Calculated properties

Within HSE06, tetragonal Zn2GeSe4 (P-42m, no. 111) is found to have a computed energy gap of 1.67 eV.
Cs2W2O7 (P21/c) was studied in r²SCAN, where its εs equals 12.3.
Within r²SCAN+D4, monoclinic ScPS4 (C2/m, no. 12) is found to have a magnetization M of 0.00 Bohr magnetons per atom.
Within r²SCAN+rVV10, monoclinic Hf2Sb3Te (Cm, no. 8) is found to have a solar absorptance of a flat surface of 53 % and a −ε1/ε2 at 800 nm of 0.00.
RbThAu4 (P6/mmm) was studied in r²SCAN, where its enthalpy of formation equals -0.56 eV/atom.
Within r²SCAN, tetragonal V2H (P-4m2, no. 115) is found to have a magnetization M of 0.00 Bohr magnetons per atom.
Nb4C2PF2 (R3m) was studied in r²SCAN+rVV10, where its density equals 6.65 g/cm³, its E_compound − E_competing phases equals 112 meV per atom, its cohesive energy equals 6.74 eV/atom and its density of states at the Fermi level equals 0.33 per eV per atom.
Within r²SCAN+rVV10, tetragonal BaHI (P4/nmm, no. 129) is found to have a mean refractive index change per unit pressure of 25.43 10⁻³ per GPa, a maximum stress-optic coefficient of 9.66 per TPa, a maximum M2 (longitudinal acoustic mode) of 34.14 10⁻¹⁵ s³/kg and a max. Brillouin FOM (n⁷p²/ρv) of 340 10⁻⁹ m² s/kg.